Computed values

When a vacant O site near the interface of (001)-oriented monoclinic HfO₂ on amorphous SiO₂ (6.2 Å deep in the a-SiO₂ layer measured from interface 2, bonded to 2 Si) is calculated with r2SCAN (remark: one site in one model; shallow levels aren't counted; includes a wider rearrangement of the stack), the favoured charge state with the Fermi level at the valence band edge of monoclinic HfO₂ is 2 e and the lowest-formation-energy charge state for EF at the conduction band edge of m-HfO₂ is 0.00 e.